IrPtZn2 (P4/mmm) by revTPSS -> net spin moment 0.00 μ_B/atom
BaSrLaAlS5 (Ima2) by HSE06 -> net spin moment 0.00 μ_B/atom
tetragonal CsSc4Ir12Zn2Sn2 (I4/mmm) by r2SCAN -> net spin moment 0.00 μ_B/atom
orthorhombic CuRuO4 (Cmmm) by r2SCAN -> net spin moment 0.00 μ_B/atom
Ba3BeO3(O2) (Pma2) by PBEsol -> net spin moment 0.00 μ_B/atom
tetragonal ZnBeSc(PO4)F4 (I-4m2) by r2SCAN -> net spin moment 0.00 μ_B/atom
tetragonal SnMoO4 (I4_1md) by SCAN -> net spin moment 0.33 μ_B/atom
orthorhombic YFeAl2 (Cmcm) by r2SCAN -> net spin moment 0.53 μ_B/atom